First-principles data

- AgCa3Pt2 (P4/mmm): r²SCAN theoretical electronic band gap E_g with SOC included 0.00 eV
- GaMnPt6 (P4/mmm): r²SCAN theoretical electronic band gap E_g with SOC included 0.00 eV
- GePtSc (Pnma): r²SCAN theoretical electronic band gap E_g with SOC included 0.00 eV
- Y3Ir3Si2 (Pnma): r²SCAN theoretical electronic band gap E_g with SOC included 0.00 eV
- BiCoS2 (R-3m): HSE06 theoretical electronic band gap E_g with SOC included 0.00 eV
- CaPdPt2Si2 (P-3m1): r²SCAN theoretical electronic band gap E_g with SOC included 0.00 eV
- GeS2Sc6Te3 (C2/m): HSE06 theoretical electronic band gap E_g with SOC included 0.00 eV
- Bi7Sb3 (R3m): r2SCAN+rVV10 theoretical electronic band gap E_g with SOC included 0.00 eV
- BiPd2Zr (P4/mmm): r²SCAN theoretical electronic band gap E_g with SOC included 0.00 eV
- HfZrS3 (C2/m): r²SCAN theoretical electronic band gap E_g with SOC included 0.00 eV
- LaRhPb (P-62m): r²SCAN theoretical electronic band gap E_g with SOC included 0.00 eV
- CoHf2V3 (R-3m): r²SCAN theoretical electronic band gap E_g with SOC included 0.00 eV